Simulation summary

Q: What does LAK on r2SCAN geometries give for an O atom (bonded to 1 In, 1 Ga and 1 Zn; to 1 In, 1 Ga and 2 Zn without the defect; 2.85 Å from the defect) at an O vacancy with one H 3.7 Å away (charge -1; as H on metal; the missing O was bonded to 1 In, 1 Ga and 2 Zn; the metals nearest to the vacant site are Ga at 1.2 Å, Ga at 1.7 Å, Ga at 2.8 Å, Zn at 3.0 Å and In at 3.3 Å) in a-InGaZnO$_{4}$ (cooling rate 3 K/ps) (remark: such values missed their lab check; a learned potential made the glass; it may ionize in a larger cell; metals trap two of the electrons, and in HSE06 such forms are almost never as stable as charge +1)?
A: The C_Q(¹⁷O) is 3.60 MHz.

Q: What does rev-vdW-DF2 give for CH$_{3}$CH(CH$_{3}$)OH* → CH$_{3}$CH(CH$_{3}$)O* + H* on Mo(110) already carrying 2.9 × 10¹⁴ (CH$_{3}$)$_{3}$CN/cm² (periodic surface cell of 1.75 square nanometres) (remark: this method missed its lab check on clean surfaces' barriers; the clean surface's cell may differ in width)?
A: The ΔΔE_TS (covered − clean, each vs. gas phase) is 0.48 eV.

Q: What does optB88-vdW//rev-vdW-DF2 give for the reaction Ni(tmeda)Cl2(g) + 4/21 O3(g) → Ni(s) + 6/7 tmeda(g) + 2/7 HCN(g) + 4/7 CO(g) + 2 HCl(g) (tmeda: tetramethylethylenediamine) (remark: this method missed its lab check, putting depositions too far uphill)?
A: The ΔE$_{elec}$ of reaction is 0.78 eV, the free energy change of the reaction at 200 °C, 1 bar of each gas is -1.49 eV, the free energy change of the reaction at 300 °C, 1 bar of each gas is -1.89 eV and the free energy change of the reaction at 400 °C, 1 bar of each gas is -2.29 eV.

Task: estimate the r2SCAN+rVV10 result for B1-phase GaN with Ca occupying 4.17% and Sn occupying 4.17% of cation sites (unstressed, disorder represented by a single Ga$_{44}$Ca$_{2}$Sn$_{2}$N$_{48}$ quasirandom cell).
Answer: average effective coordination number of Ga 5.9, mean interatomic distance from Ga to its bonded neighbors 2.113 Å, average effective coordination number of Sn 6.0, mean interatomic distance from Sn to its bonded neighbors 2.161 Å, average effective coordination number of Ca 6.0 and mean interatomic distance from Ca to its bonded neighbors 2.303 Å

Task: estimate the transition-state theory on r2SCAN+rVV10 result for Zn adatom at a close-packed Cu(100) step (remark: this method missed its lab check on barriers).
Answer: rate constant k(25 °C) per path for hops along the step's lower edge 2.2e+07 s⁻¹, rate constant k(100 °C) per path for hops along the step's lower edge 2.4e+08 s⁻¹, rate constant k(250 °C) per path for hops along the step's lower edge 3.8e+09 s⁻¹ and rate constant k(400 °C) per path for hops along the step's lower edge 1.7e+10 s⁻¹

Task: estimate the HSE06+D3(BJ) result for the H-decorated V_S near the interface between amorphous Al$_{2}$O$_{3}$ and monolayer MoS$_{2}$ (located in the single layer of MoS$_{2}$, 1.5 Å off interface #1) (remark: one site in one model).
Answer: M$_{tot}$ (spin) for charge state -1 2 μ_B, H–Mo bond length, the shortest bond of the H atom, in charge state -1 2.030 Å, IAO charge on the hydrogen atom (q = -1) -0.20 e and peak single-atom spin from Hirshfeld population analysis, on Mo, in the -1 charge state 0.66 μ_B

Task: estimate the r2SCAN on r2SCAN+rVV10 geometries result for one triplet O2 molecule in MgAl$_{2}$O$_{4}$ with an amorphous structure (at one cell's bottleneck, in a ring of 5 Al and 5 O atoms, centred 1.21 Å from the nearest atom of the undisturbed glass, closest contact O to Al 2.15 Å) (remark: not checked against measurements; a learned potential made the glass; bonds of the glass change; the search can miss sites where the gas takes an electron or reacts; for the intact gas, which may also react with the glass; the gas is partly an ion, which semilocal DFT favours; a lower path may be missing).
Answer: bottleneck energy of the easiest permeation path through the glass, relative to the permeant in vacuum 3.32 eV and E$_{a}$ for diffusion (highest transition state on the easiest route through the glass vs. the most stable site) 2.73 eV

Task: estimate the ωB97M-V/SMD//B3LYP-D4 with no outer waters result for aqueous [Ba(C2H4O7P2)(H2O)4]²⁻ (distorted capped trigonal prismatic, singlet, ligand bound by 3 phosphoryl O, protonated at alcohol O; ligand, in any protonation state: 1-hydroxyethane-1,1-diphosphonate).
Answer: minimum Ba–O(phosphoryl) Wiberg bond order 0.04, maximum Wiberg bond index between Ba and ligand phosphoryl O 0.06, Ba–O$_{w}$ Wiberg bond index (min) 0.03 and max Wiberg BO for Ba–aqua bonds 0.04

Q: What does r2SCAN+rVV10 give for the reaction P-O + H2S → P-SH + H-O of one molecule with one P-O bond in phosphosilicate glass (PSG) with P:Si = 1:8 (Si$_{32}$P$_{4}$O$_{74}$ model) (a single typical 1.58 Å bond between the attacked P (bound to 4 O) and the leaving O (bound to 2 P, bond angle 132°)) (remark: the glass is a bond-switching model)?
A: The ZPE correction to the energy of the unreacted molecule next to the bond (relative to the free gas and bare glass) is 0.10 eV and the ZPE correction to the reaction energy (from the gas-phase molecule and pristine glass) is 0.18 eV.

Q: What does r2SCAN meta-GGA give for interstitial F in C [Fd-3m] (charge -1)?
A: The distance between F and its nearest C neighbour is 1.28 Å, the 2nd shortest F-C interatomic distance around F is 1.66 Å, the d(F–C) for the 3rd nearest C atom is 2.02 Å and the distance from F to each of its 4th through 5th closest C neighbors is 2.03 Å.

Q: What does r2SCAN on r2SCAN+rVV10 geometries give for a surface N atom (bonded to 3 Al, and to B of the adsorbate; 0.1 Å below the adsorbate-free surface's top heavy atom) beside intact adsorbed BF3 on bare AlN(10-10) (coverage 1.08 per nm²) (remark: at best metastable, as a reacted form is lower; a bond of the surface opens)?
A: The Bader charge on N in the ground state is -2.37 e and the Bader charge on N in the core-hole state, including the charge of the hole is -1.76 e.

Q: What does optB88-vdW//rev-vdW-DF2 give for CHOH adsorbed on the (111) surface of rhodium precovered with 1.3 hfac per nm² (1.57 nm² cell, hfac: hexafluoroacetylacetonate) (remark: the same calculation in rev-vdW-DF2 missed its lab check on clean surfaces)?
A: The ΔE$_{form}$ with CH$_{4}$, H$_{2}$O and H$_{2}$ gases as the energy reference is 0.97 eV.